AgInSnS<sub>4</sub> (No. 74) by DFT-r2SCAN => stiffness matrix element C<sub>11</sub> 115 GPa, stiffness matrix element C<sub>12</sub> 38.5 GPa, stiffness matrix element C<sub>13</sub> 61.6 GPa, stiffness matrix element C<sub>22</sub> 107 GPa, stiffness matrix element C<sub>23</sub> 62.3 GPa, stiffness matrix element C<sub>33</sub> 87.5 GPa
CaTa<sub>6</sub>C<sub>3</sub>S<sub>6</sub> (No. 12) by DFT-r2SCAN => stiffness matrix element C<sub>46</sub> 1.4 GPa
Mg2MnNbO6 (P1) by r2SCAN+U => stiffness matrix element C<sub>11</sub> 316 GPa, stiffness matrix element C<sub>12</sub> 130 GPa, stiffness matrix element C<sub>13</sub> 109 GPa, stiffness matrix element C<sub>22</sub> 272 GPa, stiffness matrix element C<sub>23</sub> 97.9 GPa, stiffness matrix element C<sub>33</sub> 276 GPa
Ni4PdCu (C2/m) by DFT-r2SCAN => stiffness matrix element C<sub>11</sub> 284 GPa, stiffness matrix element C<sub>12</sub> 170 GPa, stiffness matrix element C<sub>13</sub> 123 GPa, stiffness matrix element C<sub>22</sub> 257 GPa, stiffness matrix element C<sub>23</sub> 168 GPa, stiffness matrix element C<sub>33</sub> 296 GPa